Q: What does EV93 give for the (11-20) SnPd surface [P6_3/mmc] (8.1 Å film) (remark: doubtful)?
A: The density of electronic states g(E) within roughly 0.2 eV on either side of the Fermi level is 0.545 states/eV per atom.

Q: What does vdW-DF3-opt2 give for Sr2Rh3Sb4 [Fmmm]?
A: The density of electronic states g(E) within roughly 0.2 eV on either side of the Fermi level is 0.604 states/eV per atom.

Q: What does GGA-PBEsol give for the (11-20) CuAu3 surface [R-3m] (8.5 Å film)?
A: The density of electronic states g(E) within roughly 0.2 eV on either side of the Fermi level is 0.339 states/eV per atom.

Task: estimate the r²SCAN result for Al3TiN4 [I4/mmm].
Answer: density of electronic states g(E) within roughly 0.2 eV on either side of the Fermi level 0.288 states/eV per atom

Q: What does optB88-vdW give for InPd7Sb2 [I4/mmm]?
A: The density of electronic states g(E) within roughly 0.2 eV on either side of the Fermi level is 0.327 states/eV per atom.

Q: What does HSE give for the (110) surface of TaPt5 [C2/m] (14.1 Å film)?
A: The density of electronic states g(E) within roughly 0.2 eV on either side of the Fermi level is 0.451 states/eV per atom.

Task: estimate the GGA-PBEsol result for the (111) surface of PuRh3 [Pm-3m] (4.5 Å film).
Answer: density of electronic states g(E) within roughly 0.2 eV on either side of the Fermi level 4.049 states/eV per atom

Task: estimate the HISS+SOC result for the (110) AlNiLaMg surface [Cmc2_1] (11.9 Å film).
Answer: density of electronic states g(E) within roughly 0.2 eV on either side of the Fermi level 0.443 states/eV per atom

Task: estimate the optB86b-vdW result for a film, in (10-10) orientation, of AuPdSb2 (about 15 Å thick, with Sn for the outermost Sb).
Answer: density of electronic states g(E) within roughly 0.2 eV on either side of the Fermi level 0.435 states/eV per atom

Task: estimate the HSE result for La2AsSb [P4/mmm].
Answer: density of electronic states g(E) within roughly 0.2 eV on either side of the Fermi level 0.048 states/eV per atom

Task: estimate the GGA-PBEsol result for the (100) surface of CaRh2GeP [I4mm] (4.0 Å film).
Answer: density of electronic states g(E) within roughly 0.2 eV on either side of the Fermi level 0.566 states/eV per atom

Task: estimate the r2SCAN+D3(BJ)-ATM+SOC result for Pd4Pt [I4/m].
Answer: density of electronic states g(E) within roughly 0.2 eV on either side of the Fermi level 1.776 states/eV per atom